First-principles data

Q: What does r2SCAN+rVV10 give for one H2O molecule in a-HfAl2O5 (at rest in the lowest-energy site of one cell, centered 1.98 Å from the nearest atom of the pristine glass, shortest contact H–O 1.50 Å) (remark: a learned potential made the glass; for the intact gas, which may also react with the glass)?
A: The guest harm. vib. freq. (highest, glass fixed) is 3040 cm⁻¹, the 2nd highest harmonic vibrational wavenumber of the guest in the rigid glass is 2780 cm⁻¹, the 3rd highest harmonic eigenfrequency of the guest with the glass immobilised is 1610 cm⁻¹, the rigid-host harmonic frequency ω of guest mode 4 (in descending order of frequency) is 1040 cm⁻¹, the rigid-host harmonic frequency ω of guest mode 5 (in descending order of frequency) is 880 cm⁻¹ and the rigid-host harmonic frequency ω of guest mode 6 (in descending order of frequency) is 850 cm⁻¹.

Q: What does DFT-r2SCAN give for Mo (#229) (under [100] uniaxial tensile stress)?
A: The lateral strain ε_lat parallel to [010] at 15% axial extension is -4.2 %.

Task: estimate the LAK on r2SCAN geometries result for an O atom (bonded to 3 In and 1 Zn; 3.98 Å from the defect) at interstitial H (charge -1; as a hydroxyl; nearest metals Zn at 2.6 Å, In at 2.6 Å, In at 2.7 Å, Ga at 2.8 Å and Ga at 3.1 Å) in amorphous In-Ga-Zn oxide (In:Ga:Zn = 4:2:3) (remark: such values missed their lab check; a learned potential made the glass; it may ionize in a larger cell; metals trap two of the electrons, and in HSE06 such forms are almost never as stable as charge +1).
Answer: oxygen-17 quadrupolar coupling C_Q -1.77 MHz

Q: What does B2GP-PLYP-D3(BJ)//ωB97X-D3(BJ) give for the gas-phase dissociative ionization e⁻ + TaS → Ta⁺ + S + 2 e⁻ (remark: not checked against measurements; a ground state's spin is unsure; an atom's spin-orbit lowering may be too small)?
A: The thermodynamic energy threshold E_thr at 0 K is 13.18 eV.

Task: estimate the RPBE//rev-vdW-DF2 result for the reaction SiH3* → SiH2* + H* on Ir(111) (remark: no saddle was found on the path).
Answer: barrier along the proposed path, relative to the adsorbed reactant 0.00 eV

Q: What does DD-PBE0 give for an interstitial N2 molecule in amorphous In-Zn oxide (In:Zn = 1:1) (at a site beside a void where it rests at charge 0 as an N2 molecule, with N bonded to Zn at 2.36 Å, and N bonded to Zn at 2.37 Å, Fermi level at the conduction band minimum, against N2 gas) (remark: a learned potential made the glass; not checked against measurements; without dispersion; one site in one model)?
A: The E_f (q = 0) is 2.19 eV.

Q: What does optB88-vdW//rev-vdW-DF2 give for the reaction Si2Cl6* → SiCl2SiCl3* + Cl* on Si-terminated TaSi2(10-12) (remark: the same calculation in rev-vdW-DF2 missed its lab check)?
A: The Ea from the adsorbed reactant is 0.36 eV and the transition-state level on the energy profile, with the gas-phase reactant as zero is -0.31 eV.

Task: estimate the LAK on r2SCAN geometries result for an In atom (bonded to 6 O at 2.14 to 2.37 Å) in amorphous In-Zn oxide (In:Zn = 1:2) (defect-free, quenched sample 2) (remark: such values missed their lab check, which had only other elements; a learned potential made the glass; the sign means little, as η is near 1).
Answer: indium-115 quadrupolar coupling C_Q -164 MHz